DFT results

an O vacancy near the interface of SiO2 on the polar faces of GaN, 1.1 Å into the amorphous SiO2 from interface 2, the N face, (000-1), of GaN against SiO2, total charge +1, reaction: Si-H-Si → Si-Si + H on a nearby anion; HSE06 + transition-state theory with a kT/h prefactor (remark: one path at one site in one model; not checked against measurements); log10 of the forward rate constant (s⁻¹) from the ZPE-corrected barrier at 125 °C -10.2; log10 of the forward rate constant (s⁻¹) from the ZPE-corrected barrier at 400 °C -0.5; log10 of the ZPE-corrected reverse rate constant in s⁻¹ at 125 °C -13.2; log10 of the ZPE-corrected reverse rate constant in s⁻¹ at 400 °C -2.3
interface-adjacent O vacancy for o-Hf0.5Zr0.5O2(100) on a-Al2O3, 5.9 Å into the orthorhombic Hf0.5Zr0.5O2 from interface 1, total charge +1, reaction: H in the O vacancy → the vacancy + H on a nearby anion; HISS + transition-state theory with a kT/h prefactor (remark: one path at one site in one model; not checked against measurements); log10 of the forward rate constant (s⁻¹) from the ZPE-corrected barrier at 125 °C -26.2; log10 of the forward rate constant (s⁻¹) from the ZPE-corrected barrier at 400 °C -10.0
O vacancy near the interface of HfO2/SiO2 on Si(110), 0.5 Å into the amorphous SiO2 from interface 1, the upper (110) face of Si against SiO2, total charge 0, reaction: Si-Si + H2O → Si-OH + H-Si; r²SCAN+rVV10 + transition-state theory with a kT/h prefactor (remark: one path at one site in one model; more than one step, with one saddle converged; not checked against measurements); log10 of the forward rate constant (s⁻¹) from the ZPE-corrected barrier at 125 °C -22.8; log10 of the forward rate constant (s⁻¹) from the ZPE-corrected barrier at 400 °C -8.0; log10 of the ZPE-corrected reverse rate constant in s⁻¹ at 125 °C -32.3; log10 of the ZPE-corrected reverse rate constant in s⁻¹ at 400 °C -13.6
three-coordinated Si dangling-bond site (all three neighbours O) near the interface of SiO2 on a Si(001) substrate, interface model 4, 3.8 Å into the amorphous SiO2 from interface 1, total charge +1, reaction: Si-H + H on an anion → bare Si + H2; HISS + transition-state theory with a kT/h prefactor (remark: one path at one site in one model; the bonds that change differ from those named; the reactants have a lower arrangement; the same calculation in HSE06 missed its lab check); log10 of the forward rate constant (s⁻¹) from the ZPE-corrected barrier at 125 °C 7.0; log10 of the forward rate constant (s⁻¹) from the ZPE-corrected barrier at 400 °C 9.6
Si dangling bond backed by C_2O in the interface region of SiO2 on the 3C-SiC(001) substrate, 0.7 Å into the 3C-SiC from interface 1, total charge 0, reaction: Si• + H2 → Si-H + H; HISS + transition-state theory with a kT/h prefactor (remark: one path at one site in one model; the same calculation in HSE06 missed its lab check); log10 of the forward rate constant (s⁻¹) from the ZPE-corrected barrier at 125 °C 5.7; log10 of the forward rate constant (s⁻¹) from the ZPE-corrected barrier at 400 °C 8.9
regular Al-O bond near the interface of Al2O3 on As-terminated In0.5Ga0.5As(001), 1.7 Å into the amorphous Al2O3 from interface 1, the upper As-terminated (001) face of In0.5Ga0.5As against Al2O3, total charge 0, reaction: Al-O + H2 → Al-H + H-O; HISS + transition-state theory with a kT/h prefactor (remark: one path at one site in one model; may include a change elsewhere in the stack; not checked against measurements); log10 of the forward rate constant (s⁻¹) from the ZPE-corrected barrier at 125 °C -1.2; log10 of the forward rate constant (s⁻¹) from the ZPE-corrected barrier at 400 °C 4.8; log10 of the ZPE-corrected reverse rate constant in s⁻¹ at 125 °C -8.4; log10 of the ZPE-corrected reverse rate constant in s⁻¹ at 400 °C 0.6
Si₂Ge≡Si• centre near the HfO2/SiO2/Si0.75Ge0.25(001) interface, Si0.75Ge0.25 pseudomorphically strained to Si, 0.4 Å into the Si0.75Ge0.25 from interface 1, the upper (001) face of Si0.75Ge0.25 against SiO2, total charge 0, reaction: Si• + NH3 → Si-NH2 + H; RPBE + transition-state theory with a kT/h prefactor (remark: one path at one site in one model; the bonds that change differ from those named; the released atom ends up bonded, not free; not checked against measurements); log10 of the forward rate constant (s⁻¹) from the ZPE-corrected barrier at 125 °C -2.8; log10 of the forward rate constant (s⁻¹) from the ZPE-corrected barrier at 400 °C 3.8
intact Hf-O bond near the interface of amorphous HfO2 on single-layer MoS2, 1.6 Å into the amorphous HfO2 from interface 1, total charge 0, reaction: Hf-O + H2 → Hf-H + H-O; HISS + transition-state theory with a kT/h prefactor (remark: one path at one site in one model; not checked against measurements); log10 of the forward rate constant (s⁻¹) from the ZPE-corrected barrier at 125 °C 6.7; log10 of the forward rate constant (s⁻¹) from the ZPE-corrected barrier at 400 °C 9.5; log10 of the ZPE-corrected reverse rate constant in s⁻¹ at 125 °C 9.9; log10 of the ZPE-corrected reverse rate constant in s⁻¹ at 400 °C 11.4
regular Al-O bond near the interface of SiO2 on the polar faces of Al0.25Ga0.75N, 0.1 Å into the amorphous SiO2 from interface 1, the metal face, (0001), of Al0.25Ga0.75N against SiO2, total charge 0, reaction: Al-O + H2 → Al-H + H-O; HISS + transition-state theory with a kT/h prefactor (remark: one path at one site in one model; the reactants have a lower arrangement; not checked against measurements); log10 of the forward rate constant (s⁻¹) from the ZPE-corrected barrier at 125 °C 5.5; log10 of the forward rate constant (s⁻¹) from the ZPE-corrected barrier at 400 °C 8.7
V_O near the Al2O3/Si(001) interface, 0.5 Å into the amorphous Al2O3 from interface 2, the lower (001) face of Si against Al2O3, total charge +1, reaction: H in the O vacancy → the vacancy + H on a nearby anion; r²SCAN + transition-state theory with a kT/h prefactor (remark: one path at one site in one model; not checked against measurements); log10 of the forward rate constant (s⁻¹) from the ZPE-corrected barrier at 125 °C -4.9; log10 of the forward rate constant (s⁻¹) from the ZPE-corrected barrier at 400 °C 2.6
an O vacancy near the interface of amorphous La2O3 on amorphous SiO2, 5.9 Å into the amorphous SiO2 from interface 1, total charge 0, reaction: Si-Si + HF → Si-F + H-Si; HISS + transition-state theory with a kT/h prefactor (remark: one path at one site in one model; an end point may not be fully relaxed; not checked against measurements); log10 of the forward rate constant (s⁻¹) from the ZPE-corrected barrier at 125 °C 0.5; log10 of the forward rate constant (s⁻¹) from the ZPE-corrected barrier at 400 °C 5.8; log10 of the ZPE-corrected reverse rate constant in s⁻¹ at 125 °C -23.2; log10 of the ZPE-corrected reverse rate constant in s⁻¹ at 400 °C -8.2
oxygen vacancy near the a-HfO2/a-SiO2 interface (model 2), 2.6 Å into the amorphous HfO2 from interface 1, total charge 0, reaction: the O vacancy + H2 → 2 H on its cations; r²SCAN+rVV10 + transition-state theory with a kT/h prefactor (remark: one path at one site in one model; not checked against measurements); log10 of the forward rate constant (s⁻¹) from the ZPE-corrected barrier at 125 °C 5.7; log10 of the forward rate constant (s⁻¹) from the ZPE-corrected barrier at 400 °C 8.9